Computed values

Task: estimate the r²SCAN+rVV10 result for I4/m Ti5Te4(100) on F-43m ZnTe(110) (remark: this method failed a lab check: work of separation).
Answer: work of separation per unit area 0.157 J/m²

Task: estimate the r²SCAN+rVV10 result for Fm$\bar{3}$m hafnium nitride (100) grown on P6$_{3}$mc beryllium oxide (11$\bar{2}$0) (remark: this method failed a lab check: work of separation).
Answer: work of separation per unit area 2.67 J/m²

Q: What does r²SCAN+rVV10 give for Pbcm CaNb$_{2}$O$_{4}$(011) grown on Cmcm thallium iodide (010)?
A: The work of separation per unit area is 0.811 J/m², the closest atomic contact across the interface is 2.72 angstrom and the dipole potential step across the interface is -0.164 eV.

Task: estimate the r²SCAN+rVV10 result for Pnnm copper diselenide (101) grown on I4/mmm tin(IV) fluoride (001) (remark: this method failed a lab check: work of separation).
Answer: work of separation per unit area 0.231 J/m²